Computed values

When RbGeClF2 in P21/m is calculated with r²SCAN+rVV10, the density is 3.39 g/cm³, the energy above competing phases is 66 meV/atom and the cohesive energy is 3.88 eV/atom. We ran DFT (PBE) on cubic intermetallic ScMnCo2 in Fm-3m and found that its density is 6.80 g/cm³, its energy above competing phases is 107 meV/atom, its cohesive energy is 4.68 eV/atom and its states at Fermi level is 0.51 per eV per atom. When orthorhombic BaSiH2 in Pnma is calculated with r2SCAN meta-GGA, the density is 3.74 g/cm³, the energy above competing phases is 58 meV/atom and the cohesive energy is 3.26 eV/atom. When Li3Ni2CuSi2 in P-4m2 is calculated with r2SCAN meta-GGA, the density is 4.81 g/cm³, the energy above competing phases is 50 meV/atom, the cohesive energy is 3.74 eV/atom and the states at Fermi level is 0.36 per eV per atom. We ran r²SCAN+rVV10 on tetragonal potassium cadmium phosphide (KCdP) in P4/nmm and found that its density is 3.99 g/cm³ and its cohesive energy is 2.41 eV/atom. We ran r²SCAN+U on monoclinic lithium molybdenum oxide (LiMo2O4) in P2_1 and found that its density is 5.39 g/cm³ and its energy above competing phases is 19 meV/atom. We ran r2SCAN meta-GGA on orthorhombic manganese tantalum nitride (MnTaN2) in Cmcm and found that its density is 10.68 g/cm³, its energy above competing phases is 73 meV/atom, its cohesive energy is 6.13 eV/atom and its states at Fermi level is 0.16 per eV per atom. When orthorhombic barium iron fluoride (BaFeF4) in Cmc2_1 is calculated with r2SCAN meta-GGA, the density is 4.93 g/cm³ and the cohesive energy is 4.99 eV/atom. Measurements on it find a density of 4.74 g/cm³. When orthorhombic Co3GeSi2 in Pnma is calculated with r2SCAN meta-GGA, the density is 7.05 g/cm³, the energy above competing phases is 49 meV/atom, the cohesive energy is 4.87 eV/atom and the states at Fermi level is 0.03 per eV per atom. When trigonal intermetallic CsPt3Pb in P-3m1 (spin polarization neglected) is calculated with r2SCAN meta-GGA, the density is 8.69 g/cm³, the cohesive energy is 4.19 eV/atom and the states at Fermi level is 0.91 per eV per atom. When Sr2ThO4 in Pbam is calculated with r2SCAN meta-GGA, the density is 6.56 g/cm³, the energy above competing phases is 28 meV/atom and the cohesive energy is 6.46 eV/atom. When CoPd2Hg in I4/mmm is calculated with DFT (PBEsol), the density is 13.21 g/cm³ and the states at Fermi level is 1.11 per eV per atom. We ran r²SCAN+rVV10 on rhombohedral thorium ditelluride in R-3m and found that its density is 6.65 g/cm³, its energy above competing phases is 85 meV/atom and its cohesive energy is 5.13 eV/atom. When triclinic thorium tin bromide (ThSnBr6) in P-1 is calculated with r²SCAN+rVV10, the density is 5.56 g/cm³ and the cohesive energy is 3.88 eV/atom. When hexagonal sodium strontium copper arsenide (NaSr2Cu3As3) in P-62m is calculated with r²SCAN+rVV10, the density is 5.23 g/cm³, the cohesive energy is 3.68 eV/atom and the states at Fermi level is 0.175 per eV per atom. When orthorhombic LiCrGeO4 in Pnma is calculated with r²SCAN+U, the density is 4.58 g/cm³ and the energy above competing phases is 62 meV/atom. When LiCrGeO4 (spinel, Fd-3m) is measured, the density is 4.72 g/cm³ (X-ray density). We ran r²SCAN+U on tetragonal silver molybdenum fluoride (AgMoF6) in P4_2/mcm and found that its density is 4.60 g/cm³. When hexagonal francium iron fluoride (FrFeF4) in P-62m is calculated with r²SCAN+U, the density is 5.36 g/cm³ and the energy above competing phases is -26 meV/atom. We ran r2SCAN meta-GGA on hexagonal intermetallic CaRh2Zn3 in P6/mmm and found that its density is 7.24 g/cm³, its energy above competing phases is -27 meV/atom, its cohesive energy is 3.38 eV/atom and its states at Fermi level is 0.33 per eV per atom. We ran r2SCAN meta-GGA on hexagonal tungsten manganese phosphide (WMnP2) in P6_3/mmc and found that its density is 8.94 g/cm³, its energy above competing phases is -23 meV/atom, its cohesive energy is 5.01 eV/atom and its states at Fermi level is 0.43 per eV per atom. We ran r2SCAN meta-GGA on ZnBe2N2 in I-4m2 and found that its density is 4.22 g/cm³, its energy above competing phases is 16 meV/atom and its cohesive energy is 4.54 eV/atom. When Hf2SnN MAX phase in P6_3/mmc is calculated with r2SCAN meta-GGA, the density is 12.24 g/cm³, the energy above competing phases is 65 meV/atom, the cohesive energy is 6.28 eV/atom and the states at Fermi level is 0.37 per eV per atom. When cubic potassium hexaiodorhenate(IV) in Fm-3m is calculated with r2SCAN meta-GGA, the density is 4.64 g/cm³, the energy above competing phases is 22 meV/atom and the cohesive energy is 2.66 eV/atom. When Sr4CaPtIn2 in Fmmm is calculated with r2SCAN meta-GGA, the density is 4.79 g/cm³, the energy above competing phases is 20 meV/atom, the cohesive energy is 3.04 eV/atom and the states at Fermi level is 0.42 per eV per atom. We ran r2SCAN meta-GGA on orthorhombic intermetallic YMnAl in Imma and found that its density is 4.69 g/cm³, its energy above competing phases is -17 meV/atom, its cohesive energy is 4.03 eV/atom and its states at Fermi level is 0.79 per eV per atom. We ran r²SCAN+rVV10 on rhombohedral rubidium copper phosphide (Rb5CuP2) in R-3m and found that its density is 3.61 g/cm³ and its cohesive energy is 2.28 eV/atom. When orthorhombic Be2As2O7 in Cmmm is calculated with r²SCAN+rVV10, the density is 4.52 g/cm³, the energy above competing phases is 102 meV/atom and the cohesive energy is 4.92 eV/atom. When MnPdTe2 in P-3m1 is calculated with r2SCAN meta-GGA, the density is 7.65 g/cm³, the cohesive energy is 3.35 eV/atom and the states at Fermi level is 0.52 per eV per atom. We ran r2SCAN meta-GGA on rhombohedral intermetallic CaLa2Au3Sn3 in R3m and found that its density is 8.80 g/cm³, its cohesive energy is 4.20 eV/atom and its states at Fermi level is 0.26 per eV per atom. We ran r²SCAN+rVV10 on Li2Rh3 in Pnma and found that its density is 7.92 g/cm³, its energy above competing phases is 147 meV/atom, its cohesive energy is 4.12 eV/atom and its states at Fermi level is 0.96 per eV per atom. We ran vdW-DF-cx on cubic caesium hafnium iodide in Fm-3m and found that its density is 5.25 g/cm³ and its energy above competing phases is -63 meV/atom. We ran r2SCAN meta-GGA on trigonal lithium osmium tungsten oxide (LiOsWO6) in P321 and found that its density is 8.61 g/cm³ and its cohesive energy is 5.70 eV/atom.